DFT results

Calculations on an In atom (bonded to 5 O at 2.03 to 2.28 Å) in a-InGaZnO (In:Ga:Zn = 3:1:2) (defect-free, quenched sample 6) with r²SCAN (remark: such values missed their lab check, which had only other elements; a learned potential made the glass) yield a C_Q(¹¹⁵In) of -319 MHz and an asymmetry η_Q of the quadrupole coupling tensor of 0.28.
With B3LYP-D4/C-PCM, we obtain for the third transition state in the aqueous cleavage of the Si-Si bond of Si(OH)-Si under the dimer of a nine-atom cage cut from Si(100) and capped with H (a cluster model of silicon) by F⁻ (3 further explicit waters, etchant at 1 mol/L, associative path; at this point: H transfer) an internuclear distance of the scissile Si–Si bond to the leaving group of 3.914 Å and an abs(ν_imag) of 926 cm⁻¹.
With rev-vdW-DF2//PBE0-D3(BJ), we obtain for the gas-phase reaction Al(iPr-amd)I2 → Al(iPr-amd)I + I (iPr-amd: N,N'-diisopropylacetamidinate) (remark: not checked against measurements) a reaction enthalpy Δ_rH at T = 298 K of 341.7 kJ/mol.
Calculations on the reaction MoCl5 → MoCl4* + Cl* at a full inhibitor layer of aniline (bound by aniline + OH* → C6H6N* + H2O; 3.6 per nm²) on native cobalt oxide, modelled as wurtzite CoO(0001) with 5.7 bridging OH/nm² (1.40 nm² cell) with optB88-vdW//r2SCAN+rVV10 (remark: not checked against measurements; its electronic state is in doubt; the top may be a constrained point on the way into the layer; this method nearly closes the oxide's gap) yield an E_TS relative to the separated reactants of -1.24 eV and a transition-state energy difference between the inhibited and uninhibited surfaces (inhibited − uninhibited, each at its best site) of 2.72 eV.
With HSE06, we obtain for (Zn, Nb)-codoped w-GaN with Zn on 25% and Nb on 12.5% of cation sites (stress-free, one quasi-random Ga30Zn12Nb6N48 cell) (remark: not checked against measurements) an open-circuit longitudinal sound velocity along the c axis of 7.12 km s⁻¹.
With LAK on r2SCAN geometries, we obtain for a Zn atom (bonded to 4 O at 1.98 to 2.11 Å) in amorphous InZnO_x (In/Zn = 1/3) (defect-free, quenched sample 1) (remark: such values missed their lab check; a learned potential made the glass) a ⁶⁷Zn quadrupole coupling C_Q (eQV_zz/h) of -21.1 MHz.
With r²SCAN, we obtain for a free-standing 1.06 nm thick (110) film of cubic AlIr (Pm-3m) (5 atomic layers, with 7.9 O atoms/nm² adsorbed in an ordered layer on the top face) a z(O) − z(highest film atom) of 0.84 Å, a shortest O(ads)–Al interatomic distance of 1.80 Å and a shortest O(ads)–Ir interatomic distance of 2.17 Å.
Calculations on the transition state of the gas-phase protolysis Ni(CH2CHCH2)Cp + HI → NiCpI + CH3CHCH2 (singlet path) with ωB97X-D3(BJ) yield a bond-breaking Ni···C distance of 1.92 Å, an order of the breaking nickel-carbon bond from Mayer analysis of 1.79, a bond-breaking H···I distance of 2.07 Å, an order of the breaking hydrogen-iodine bond from Mayer analysis of 0.49, a forming Ni–I bond length of 3.68 Å and a forming-bond Ni-I Mayer BO of 0.09.